## diamond-cubic Ge (space group Fd-3m), pair made of a substitutional Sn atom and a substitutional C atom, 0 charge state, lattice parameters fixed at experimental values
r2SCAN results
remark: such values missed their lab check; one k-point can split like atoms by about 0.3 eV
Ge 2p core-electron binding energy shift ΔCEBE referenced to defect-free bulk (initial-state model, mean of 3 atoms at a distance of 2.6 Å from the defect centre): 0.40 eV
Ge 2p core-electron binding energy shift ΔCEBE referenced to defect-free bulk (initial-state model, mean of 3 atoms at a distance of 3.3 Å from the defect centre): -0.10 eV
Ge 2p core-electron binding energy shift ΔCEBE referenced to defect-free bulk (initial-state model, mean of 5 atoms at a distance of 4.0 Å from the defect centre): 0.06 eV
Ge 2p core-electron binding energy shift ΔCEBE referenced to defect-free bulk (initial-state model, mean of 2 atoms at a distance of 4.3 Å from the defect centre): -0.06 eV
Ge 2p core-electron binding energy shift ΔCEBE referenced to defect-free bulk (initial-state model, mean of 3 atoms at a distance of 4.8 Å from the defect centre): 0.00 eV

## zinc-blende SiGe (space group F-43m), N substituting for Si, ordered alloy phase, net charge -1
r2SCAN results
remark: such values missed their lab check; metastable, as the same atoms form a lower defect; one k-point can split like atoms by about 0.3 eV
Ge 2p core-electron binding energy shift ΔCEBE referenced to defect-free bulk (initial-state model, mean of 2 atoms at a distance of 1.9 Å from the defect centre): 0.29 eV
Ge 2p EB(defective) − EB(pristine) in the initial-state picture for an atom 2.0 Å from the defect centre: 0.29 eV
Ge 2p EB(defective) − EB(pristine) in the initial-state picture for an atom 3.1 Å from the defect centre: -1.07 eV
Ge 2p core-electron binding energy shift ΔCEBE referenced to defect-free bulk (initial-state model, mean of 2 atoms at a distance of 3.9 Å from the defect centre): -0.25 eV

## quartz-type GeO2, H at an interstitial site, q = +1
r2SCAN results
remark: such values missed their lab check
Ge 2p EB(defective) − EB(pristine) in the initial-state picture for an atom 3.0 Å from the defect centre: 0.68 eV
oxygen 1s initial-state core-level shift (CLS) in binding energy with respect to the pristine crystal, for the one atom with the lower value among 2 inequivalent types 3.1 Å from the center of the defect: 0.56 eV
initial-state O 1s core-level binding energy shift relative to the pristine crystal for an atom 3.1 Å from the defect center (higher value of 2 inequivalent site types at that distance): 0.63 eV
Ge 2p EB(defective) − EB(pristine) in the initial-state picture for an atom 3.1 Å from the defect centre: 0.65 eV
oxygen 1s initial-state core-level shift (CLS) in binding energy with respect to the pristine crystal, for the one atom with the lower value among 2 inequivalent types 3.3 Å from the center of the defect: 0.61 eV
initial-state O 1s core-level binding energy shift relative to the pristine crystal for an atom 3.3 Å from the defect center (higher value of 2 inequivalent site types at that distance): 0.89 eV